First-principles data

2×1 reconstruction of the clean Si(001) surface, reaction AsH2C(CH3)3(g) → AsHC(CH3)3* + H* (dissociative adsorption) at neighbouring atoms of two dimers in one row (bare Si and bare Si), 2.36 nm² cell by r2SCAN+rVV10 (remark: the path was followed in a higher electronic state) → zero-point correction to the reaction energy (from the separated reactants to the product) 0.02 eV
a single Fe adatom on monolayer MoS2, unreacted with the surface by HSE06+D3(BJ)//r2SCAN+rVV10 (remark: the same calculation in r2SCAN+rVV10 missed its lab check) → binding energy against the free atom (positive if bound) 1.18 eV
stack of α-In2Se3-type In2S3 (fourfold side down), α-In2Se3-type In2S3 (fourfold side up) and α-In2Se3-type In2S3 (fourfold side down) (bottom to top) in AbBcA BcAaB AbBcA stacking, sites lettered from the bottom, anions in capitals by DFT (LDA) (remark: not checked against measurements) → spacing between the facing atomic planes of layers 1 and 2 (from the bottom) 2.695 Å, spacing between the facing atomic planes of layers 2 and 3 (from the bottom) 2.882 Å
fluorine incorporated in place of oxygen in an amorphous oxide of In, Ga and Zn in the atomic ratio 1:3:6, at an O site originally bonded to Ga at 1.87 Å, Zn at 1.97 Å, Zn at 2.05 Å, Zn at 2.05 Å, Fermi level at the conduction band minimum, against ½F2 and ½O2 by DD-PBE0 (remark: a learned potential made the glass; not checked against measurements; one site in one model; the ion has left its site, so it's more like an interstitial near a neutral vacancy; includes a lasting rearrangement of the glass) → formation energy (charge -1) 0.38 eV
clean Cu(111), C atom (bonded to H and 2 C; one of 5 alike) of intact adsorbed aniline, coverage 1.14 per nm² by PBEsol ΔSCF on r2SCAN+rVV10 geometries (remark: not checked against measurements) → core-level C 1s binding-energy shift (relative to C bonded to H and 2 C in gaseous aniline, 1.39 and 1.40 Å from its heavy neighbours, after adding the adsorbate-free surface's work function) -0.46 eV
clean C54-TiSi$_{2}$(001) surface, inhibitor layer of pyridine (bound by pyridine → C5H4N* + H*), 1.57 nm² cell by RPBE//r2SCAN+rVV10 (remark: r2SCAN+rVV10 missed its lab check on layers' densities and losses; the slab has a lower form) → reaction energy per added molecule (from 0 to 0.6 per nm²) 0.00 eV, reaction energy per added molecule (from 0.6 to 1.3 per nm²) -0.75 eV, reaction energy per added molecule (from 1.3 to 1.9 per nm²) -0.26 eV, reaction energy per added molecule (from 1.9 to 2.6 per nm²) 0.16 eV, reaction energy per added molecule (from 2.6 to 3.2 per nm²) 0.17 eV, reaction energy per added molecule (from 3.2 to 3.8 per nm²) 0.79 eV
theta-Al2O3 in C2/m, vacancy of Al next to a vacancy of O, charge -2, spin 1/2, on the Al site with 4 O at a mean 1.77 Å and the O site with 3 Al at a mean 1.83 Å, about Cs symmetry, nucleus: O with 4 Al at 1.81 to 2.02 Å, 1.99 Å from the atom with the most spin by DD-PBE0 on HSE06 geometries → isotropic ¹⁷O hyperfine coupling a -92.2 MHz, axial ¹⁷O hyperfine coupling b (A∥ = a + 2b) -8.10 MHz, quadrupole coupling eQVzz/h of ¹⁷O -1.31 MHz, net spin on the atom (in its Voronoi cell) 0.067 electrons
second transition state in the aqueous cleavage of the Si-Si bond of SiH2-Si on an edge of a ten-atom cage cut from silicon and capped with H, as on a (100) face (a cluster model of silicon) by water, 3 further explicit waters, in pure water, direct path with no adduct; at this point: 2 H transfers by B3LYP-D4/C-PCM → Si-Si distance (bond to the leaving group) 4.212 Å, magnitude of the imaginary frequency 1114 cm-1
pseudomorphic Ti on Nb(100), 1 monolayer by r2SCAN+rVV10 → work function 3.41 eV, shortest distance from the first layer to substrate Nb 2.76 Å, Bader charge per atom of the first layer 0.50 e, magnitude of the top layer's Hirshfeld spin moment per atom 0.00 μB, top layer's d-band centre relative to the Fermi level 1.18 eV
AlB2-type CaGa$_{2}$, r2SCAN structure by DFT (r2SCAN) (remark: the lattice has imaginary phonons at 295 K in one or more functionals) → mean Fermi velocity 6.73 ×10⁵ m/s
gas-phase ligand exchange SiH2I2 + SiH2Cl2 → SiH2ClI + SiH2ClI by ωB97X-D3(BJ) → reaction entropy at 298 K and 1 bar 13.1 J/(mol K), zero-point contribution to the reaction enthalpy 0.0 kJ/mol
the reaction AlBr* + H* → Al* + HBr* on Al-terminated Al3Ti(110) by rev-vdW-DF2 (remark: this method missed its lab check; only an estimate, as no saddle converged) → activation barrier from the separately adsorbed reactants 1.83 eV
N/Ti-terminated TiN(100) with adsorbed CH$_{3}$CN by detailed balance with unit sticking on optB88-vdW//rev-vdW-DF2 (remark: the same calculation in rev-vdW-DF2 missed its lab check on binding energies) → log10 of the desorption rate constant in s⁻¹ (200 °C) 8.1, log10 of the desorption rate constant in s⁻¹ (300 °C) 9.3, log10 of the desorption rate constant in s⁻¹ (400 °C) 10.1
reaction SiH2I2* → SiHI2* + H* on Si-terminated ZrSi2(021) (axes c < a < b) by harmonic transition-state theory on r2SCAN+rVV10//rev-vdW-DF2 (remark: the same calculation in rev-vdW-DF2 missed its lab check on barriers; no saddle, as the path falls straight to the products; further bonds break past the saddle) → log10 of the forward rate constant in s⁻¹ (200 °C) 11.9, log10 of the forward rate constant in s⁻¹ (300 °C) 11.9, log10 of the forward rate constant in s⁻¹ (400 °C) 12.0, log10 of the backward rate constant in s⁻¹ (300 °C, per site at unit coverages) -0.3, log10 of the reaction probability per collision from the gas (300 °C) -0.1
Y-substituted wurtzite Al$_{0.75}$Sc$_{0.25}$N (16.7% cation-site substitution), (0001) film at 0% biaxial strain, one quasi-random Al28Sc12Y8N48 cell, single domain by DFT (r2SCAN) (remark: not checked against measurements) → piezoelectric constant e33 2.45 C/m², piezoelectric constant e31 -0.74 C/m², piezoelectric constant e15 -0.29 C/m², piezoelectric constant e31,f of a clamped film -2.32 C/m²
orthorhombic scandium monosilicide (100) in Cmcm, axes: 4.0 × 9.9 × 3.7 Å by RPBE//rev-vdW-DF2 (remark: not checked against measurements) → surface energy 1.68 J/m²